First-principles data

PBEsol + Landauer transport predicts that Cl-for-Ni substitution at the (011) twin boundary of MnP-structure NiSi (1.51 solute atoms per nm²) (remark: the same calculation in r2SCAN missed its lab check on pure metals' clean boundaries; may not be converged) has an added area-specific resistance vs. the undoped boundary of 0.35 fΩ m², a RA of 2.13 fΩ m², a 1 − T̄ (T̄ = mean electron transmission probability) of 54.8 % and an areal Landauer conductance of 0.2578 ×10¹⁵ S/m².

PBEsol + Landauer transport gives the Σ5 (210) symmetric tilt grain boundary about the [001] axis in L12 Al₃Sc, with Cu substituting for Al (2.68 solute atoms per nm²) (remark: the same calculation in r2SCAN missed its lab check on pure metals' clean boundaries; may not be converged) an added area-specific resistance vs. the undoped boundary of 0.62 fΩ m², a RA of 2.10 fΩ m², a 1 − T̄ (T̄ = mean electron transmission probability) of 54.9 % and an areal Landauer conductance of 0.2613 ×10¹⁵ S/m².

r2SCAN + Landauer transport predicts that substitutional Ag on the Ni site at the Σ5(310)[001] symmetric tilt grain boundary of CsCl-type NiAl (1.29 solute atoms per nm²) (remark: this method missed its lab check on pure metals' clean boundaries; may not be converged) has an added area-specific resistance vs. the undoped boundary of 0.042 fΩ m², a RA of 0.616 fΩ m², a 1 − T̄ (T̄ = mean electron transmission probability) of 38.2 % and an areal Landauer conductance of 0.6190 ×10¹⁵ S/m².

r2SCAN + Landauer transport predicts that interstitial S at the asymmetric 70° grain boundary (10 -6 -4 1)/(8 -6 -2 -9) in hcp Ru (site ranked 11 of 76 from the most stable by a learned potential, 0.99 solute atoms per nm²) (remark: this method missed its lab check on pure metals' clean boundaries) has an added area-specific resistance vs. the undoped boundary of 0.062 fΩ m², a RA of 0.822 fΩ m², a mean probability of electron backscattering into the (10 6̄ 4̄ 1) grain for incidence from that grain of 53.7 %, a mean probability of electron backscattering into the (8 6̄ 2̄ 9̄) grain for incidence from that grain of 59.2 % and an areal Landauer conductance of 0.6870 ×10¹⁵ S/m².

r2SCAN + Landauer transport gives S substituting for Ti at the (101) twin boundary in C54 TiSi2 (2.49 solute atoms per nm², with a the shortest axis and c the longest) (remark: this method missed its lab check on pure metals' clean boundaries; the solute changed the boundary's structure; may not be converged) an added area-specific resistance vs. the undoped boundary of 0.457 fΩ m², a RA of 1.44 fΩ m², a 1 − T̄ (T̄ = mean electron transmission probability) of 48.1 % and an areal Landauer conductance of 0.3342 ×10¹⁵ S/m².

r2SCAN + Landauer transport gives S at the Σ5 (210)[001] symmetric tilt grain boundary of Cu (fcc) (substituting for Cu, 3.5 solute atoms per nm²) (remark: this method missed its lab check on pure metals' clean boundaries) an added area-specific resistance vs. the undoped boundary of 0.517 fΩ m², a RA of 0.659 fΩ m², a 1 − T̄ (T̄ = mean electron transmission probability) of 43.3 % and an areal Landauer conductance of 0.6570 ×10¹⁵ S/m².

LAK + Landauer transport gives F at the Σ3 [11̄0] symmetric tilt grain boundary with (111) boundary plane in bcc Mo (interstitial, 2.91 solute atoms per nm²) (remark: the same calculation in r2SCAN missed its lab check on pure metals' clean boundaries; may not be converged) an added area-specific resistance vs. the undoped boundary of 0.095 fΩ m², a RA of 0.902 fΩ m², a 1 − T̄ (T̄ = mean electron transmission probability) of 51.2 % and an areal Landauer conductance of 0.5675 ×10¹⁵ S/m².

PBEsol + Landauer transport predicts that B at the Σ3(112)[11̄0] symmetric tilt GB in fcc Rh (interstitial, 5.65 solute atoms per nm²) (remark: the same calculation in r2SCAN missed its lab check on pure metals' clean boundaries; the functionals differ widely on the added resistance; may not be converged) has an added area-specific resistance vs. the undoped boundary of 0.005 fΩ m², a RA of 0.391 fΩ m², a 1 − T̄ (T̄ = mean electron transmission probability) of 47.3 % and an areal Landauer conductance of 1.210 ×10¹⁵ S/m².

r2SCAN + Landauer transport predicts that P substituting for Si at the (112)[1-10] symmetric tilt grain boundary in C11b MoSi2 (1.22 solute atoms per nm²) (remark: this method missed its lab check on pure metals' clean boundaries; may not be converged; sensitive to the cell, as the crystal has few channels) has an added area-specific resistance vs. the undoped boundary of -3.7 fΩ m², a RA of 11.2 fΩ m², a 1 − T̄ (T̄ = mean electron transmission probability) of 59.3 % and an areal Landauer conductance of 0.05294 ×10¹⁵ S/m².

PBEsol + Landauer transport gives RuAl (CsCl structure) Σ3 (112)[11̄0] STGB containing W substituted for Ru (1.15 solute atoms per nm²) (remark: the same calculation in r2SCAN missed its lab check on pure metals' clean boundaries; may not be converged) an added area-specific resistance vs. the undoped boundary of 0.173 fΩ m², a RA of 0.795 fΩ m², a 1 − T̄ (T̄ = mean electron transmission probability) of 52.0 % and an areal Landauer conductance of 0.6545 ×10¹⁵ S/m².

LDA + Landauer transport gives Mn at the Σ5 (210)[001] symmetric tilt grain boundary of Ir (fcc) (substituting for Ir, 3.03 solute atoms per nm²) (remark: the same calculation in r2SCAN missed its lab check on pure metals' clean boundaries; what a magnetic solute adds depends strongly on the functional; may not be converged) an added area-specific resistance vs. the undoped boundary of 0.096 fΩ m², a RA of 0.539 fΩ m², a 1 − T̄ (T̄ = mean electron transmission probability) of 52.7 % and an areal Landauer conductance of 0.9784 ×10¹⁵ S/m².

PBEsol + Landauer transport predicts that the fluorite CoSi₂ Σ11 (113)[11̄0] symmetric tilt boundary with P replacing Co (1.07 solute atoms per nm²) (remark: the same calculation in r2SCAN missed its lab check on pure metals' clean boundaries; may not be converged) has an added area-specific resistance vs. the undoped boundary of -0.010 fΩ m², a RA of 1.86 fΩ m², a 1 − T̄ (T̄ = mean electron transmission probability) of 60.2 % and an areal Landauer conductance of 0.3230 ×10¹⁵ S/m².